When V3SiC2 (space group P63/mmc) is calculated with r2SCAN, the unscreened Drude plasma frequency ħω_p is 4.26 eV, the minimum unscreened plasma energy over polarizations is 2.72 eV, the position of the lowest plasmon resonance is 13.64 eV, the total solar absorptance of an opaque surface is 44 %, the luminous transmittance T_lum for a 10 nm thin film is 36 % and the energy width ΔE of the hyperbolic window is 0.00 eV.

We ran r2SCAN on LaPd₃Au₂ (space group P6/mmm, hexagonal) and found that its unscreened Drude plasma frequency ħω_p is 4.22 eV, its minimum unscreened plasma energy over polarizations is 3.14 eV, its position of the lowest plasmon resonance is 7.79 eV, its plasmonic FOM (−Re ε/Im ε) at 633 nm is 0.09, its total solar absorptance of an opaque surface is 41 % and its luminous transmittance T_lum for a 10 nm thin film is 24 %.

When Sc₆SnAs₂Se₃ (space group C2/m, monoclinic) is calculated with r2SCAN, the unscreened Drude plasma frequency ħω_p is 3.73 eV, the minimum unscreened plasma energy over polarizations is 3.47 eV, the position of the lowest plasmon resonance is 17.45 eV, the total solar absorptance of an opaque surface is 59 %, the luminous transmittance T_lum for a 10 nm thin film is 42 % and the energy width ΔE of the hyperbolic window is 0.00 eV.

We ran r2SCAN on Sc₃Rh₂In (space group P4/mmm, tetragonal) and found that its unscreened Drude plasma frequency ħω_p is 3.93 eV, its minimum unscreened plasma energy over polarizations is 3.44 eV, its position of the lowest plasmon resonance is 11.89 eV, its total solar absorptance of an opaque surface is 45 %, its luminous transmittance T_lum for a 10 nm thin film is 33 % and its energy width ΔE of the hyperbolic window is 0.00 eV.

We ran r2SCAN on Ag₂Au₆Sb (space group C2/m, monoclinic) and found that its unscreened Drude plasma frequency ħω_p is 5.76 eV, its plasmonic FOM (−Re ε/Im ε) at 633 nm is 1.0, its total solar absorptance of an opaque surface is 28 %, its luminous transmittance T_lum for a 10 nm thin film is 29 %, its energy width ΔE of the hyperbolic window is 0.00 eV and its mean imaginary part of the interband dielectric function from 800 to 2500 nm is 49.

When CrRu₃Si₂ (space group P4/mmm, tetragonal) is calculated with r2SCAN, the unscreened Drude plasma frequency ħω_p is 4.20 eV, the minimum unscreened plasma energy over polarizations is 2.77 eV, the position of the lowest plasmon resonance is 21.05 eV, the total solar absorptance of an opaque surface is 46 %, the luminous transmittance T_lum for a 10 nm thin film is 18 % and the energy width ΔE of the hyperbolic window is 0.00 eV.

We ran r2SCAN on BaYCu10 (space group Pmmm) and found that its unscreened Drude plasma frequency ħω_p is 4.67 eV, its minimum unscreened plasma energy over polarizations is 3.59 eV, its position of the lowest plasmon resonance is 10.09 eV, its plasmonic FOM (−Re ε/Im ε) at 633 nm is 0.74, its total solar absorptance of an opaque surface is 31 % and its luminous transmittance T_lum for a 10 nm thin film is 40 %.

We ran r²SCAN+rVV10 on Y₄S₃ (space group R-3m, rhombohedral) and found that its unscreened Drude plasma frequency ħω_p is 2.56 eV, its minimum unscreened plasma energy over polarizations is 1.95 eV, its position of the lowest plasmon resonance is 17.15 eV, its plasmonic FOM (−Re ε/Im ε) at 633 nm is 1.1, its total solar absorptance of an opaque surface is 35 % and its luminous transmittance T_lum for a 10 nm thin film is 52 %.

When Y₃Al₄Sn₂ (space group C2/m, monoclinic) is calculated with r2SCAN, the unscreened Drude plasma frequency ħω_p is 3.63 eV, the minimum unscreened plasma energy over polarizations is 3.02 eV, the position of the lowest plasmon resonance is 13.92 eV, the total solar absorptance of an opaque surface is 45 %, the luminous transmittance T_lum for a 10 nm thin film is 20 % and the energy width ΔE of the hyperbolic window is 0.00 eV.

When Ca2Cu7Al (space group P-4m2) is calculated with r2SCAN, the unscreened Drude plasma frequency ħω_p is 5.64 eV, the minimum unscreened plasma energy over polarizations is 5.03 eV, the position of the lowest plasmon resonance is 11.22 eV, the plasmonic FOM (−Re ε/Im ε) at 633 nm is 1.8, the total solar absorptance of an opaque surface is 23 % and the luminous transmittance T_lum for a 10 nm thin film is 40 %.

When Ag₆GaAl₅ (space group C2/m, monoclinic) is calculated with r2SCAN, the unscreened Drude plasma frequency ħω_p is 7.33 eV, the minimum unscreened plasma energy over polarizations is 6.38 eV, the position of the lowest plasmon resonance is 10.91 eV, the plasmonic FOM (−Re ε/Im ε) at 633 nm is 0.88, the total solar absorptance of an opaque surface is 21 % and the luminous transmittance T_lum for a 10 nm thin film is 20 %.

We ran r2SCAN on Ni₃AgO (space group Pm-3m, cubic) and found that its unscreened Drude plasma frequency ħω_p is 3.11 eV, its total solar absorptance of an opaque surface is 52 %, its luminous transmittance T_lum for a 10 nm thin film is 35 % and its mean imaginary part of the interband dielectric function from 800 to 2500 nm is 20.

When Mg₃Au₂In₃ (space group P-62m, hexagonal) is calculated with r2SCAN, the unscreened Drude plasma frequency ħω_p is 7.01 eV, the minimum unscreened plasma energy over polarizations is 6.76 eV, the position of the lowest plasmon resonance is 10.66 eV, the plasmonic FOM (−Re ε/Im ε) at 633 nm is 1.8, the total solar absorptance of an opaque surface is 16 % and the luminous transmittance T_lum for a 10 nm thin film is 18 %.

We ran r2SCAN on Pt₈Ga₂Ge (space group C2/m, monoclinic) and found that its unscreened Drude plasma frequency ħω_p is 3.64 eV, its minimum unscreened plasma energy over polarizations is 2.90 eV, its position of the lowest plasmon resonance is 20.14 eV, its plasmonic FOM (−Re ε/Im ε) at 633 nm is 0.18, its total solar absorptance of an opaque surface is 39 % and its luminous transmittance T_lum for a 10 nm thin film is 22 %.

We ran r2SCAN on ScNbAs (space group Pnma) and found that its unscreened Drude plasma frequency ħω_p is 2.87 eV, its minimum unscreened plasma energy over polarizations is 2.25 eV, its position of the lowest plasmon resonance is 18.64 eV, its total solar absorptance of an opaque surface is 49 %, its luminous transmittance T_lum for a 10 nm thin film is 24 % and its energy width ΔE of the hyperbolic window is 0.00 eV.

We ran r2SCAN on Ca₂ZrIr₃ (space group P6₃/mmc, hexagonal) and found that its unscreened Drude plasma frequency ħω_p is 3.75 eV, its minimum unscreened plasma energy over polarizations is 3.66 eV, its position of the lowest plasmon resonance is 12.31 eV, its plasmonic FOM (−Re ε/Im ε) at 633 nm is 0.05, its total solar absorptance of an opaque surface is 43 % and its luminous transmittance T_lum for a 10 nm thin film is 25 %.

When Sc2AlSi2 (space group C2/m) is calculated with r2SCAN, the unscreened Drude plasma frequency ħω_p is 2.87 eV, the minimum unscreened plasma energy over polarizations is 2.54 eV, the position of the lowest plasmon resonance is 16.27 eV, the total solar absorptance of an opaque surface is 45 %, the luminous transmittance T_lum for a 10 nm thin film is 23 % and the energy width ΔE of the hyperbolic window is 0.00 eV.

When La₃Y₂In₃ (space group Immm, orthorhombic) is calculated with r2SCAN, the unscreened Drude plasma frequency ħω_p is 2.54 eV, the minimum unscreened plasma energy over polarizations is 1.62 eV, the position of the lowest plasmon resonance is 11.63 eV, the plasmonic FOM (−Re ε/Im ε) at 633 nm is 0.15, the total solar absorptance of an opaque surface is 42 % and the luminous transmittance T_lum for a 10 nm thin film is 23 %.

When Zr₄Ru₅In (space group P4/mmm, tetragonal) is calculated with r2SCAN, the unscreened Drude plasma frequency ħω_p is 4.05 eV, the minimum unscreened plasma energy over polarizations is 3.26 eV, the position of the lowest plasmon resonance is 12.63 eV, the total solar absorptance of an opaque surface is 47 %, the luminous transmittance T_lum for a 10 nm thin film is 21 % and the energy width ΔE of the hyperbolic window is 0.00 eV.

When BaPd8As4 (space group I4/m) is calculated with r2SCAN, the unscreened Drude plasma frequency ħω_p is 3.32 eV, the position of the lowest plasmon resonance is 20.78 eV, the plasmonic FOM (−Re ε/Im ε) at 633 nm is 0.46, the total solar absorptance of an opaque surface is 41 %, the luminous transmittance T_lum for a 10 nm thin film is 36 % and the energy width ΔE of the hyperbolic window is 0.00 eV.

When Zr10GeSb6 (space group P-31m) is calculated with r2SCAN, the unscreened Drude plasma frequency ħω_p is 2.32 eV, the minimum unscreened plasma energy over polarizations is 1.96 eV, the position of the lowest plasmon resonance is 17.42 eV, the plasmonic FOM (−Re ε/Im ε) at 633 nm is 0.01, the total solar absorptance of an opaque surface is 45 % and the luminous transmittance T_lum for a 10 nm thin film is 28 %.

We ran r2SCAN on Cu2Ga3Al (space group P-4m2) and found that its unscreened Drude plasma frequency ħω_p is 8.34 eV, its minimum unscreened plasma energy over polarizations is 8.12 eV, its position of the lowest plasmon resonance is 14.76 eV, its total solar absorptance of an opaque surface is 24 %, its luminous transmittance T_lum for a 10 nm thin film is 16 % and its energy width ΔE of the hyperbolic window is 0.00 eV.

When Pd4InGa3 (space group R3) is calculated with r2SCAN, the unscreened Drude plasma frequency ħω_p is 4.70 eV, the minimum unscreened plasma energy over polarizations is 4.61 eV, the position of the lowest plasmon resonance is 13.20 eV, the total solar absorptance of an opaque surface is 41 %, the luminous transmittance T_lum for a 10 nm thin film is 19 % and the energy width ΔE of the hyperbolic window is 0.00 eV.

When Sc₅Ir₄In (space group P4/mmm, tetragonal) is calculated with r2SCAN, the unscreened Drude plasma frequency ħω_p is 3.77 eV, the minimum unscreened plasma energy over polarizations is 3.66 eV, the position of the lowest plasmon resonance is 12.59 eV, the plasmonic FOM (−Re ε/Im ε) at 633 nm is 0.38, the total solar absorptance of an opaque surface is 41 % and the luminous transmittance T_lum for a 10 nm thin film is 35 %.